formula & symmetry & case & method & remark & VBM depth below vacuum [eV] \\
\hline
CsScTe$_2$ & #140 & (110) face & DFT (r2SCAN) & - & 3.66 \\
matlockite-type neodymium oxychloride & - & (001) face & DFT (r2SCAN) & 4f levels left out & 7.54 \\
cerussite (PbCO3) & Pnma & (011) surface & DFT (r2SCAN) & - & 6.12 \\
SrLaAlO4 & C2/m & (100) surface & DFT (r2SCAN) & - & 4.06 \\
dysprosium(III) sulfide (Dy$_2$S$_3$) & #62 & (100) face & DFT (r2SCAN) & 4f levels left out & 6.45 \\
NaLaTa$_2$O$_7$ & #74 & (100) face & DFT (PBEsol) & - & 6.02 \\
BaSrSiO4 & P212121 & (001) surface & DFT (r2SCAN) & - & 4.47 \\
LiYO$_2$ & #166 & (0001) face & DFT (r2SCAN) & - & 4.73 \\